Sc2BiO4Br (space group P4/mmm, #123), (101) surface plane, thickness t = 10.8 Å | DFT-r2SCAN | calculated VBM–CBM gap 3.01 eV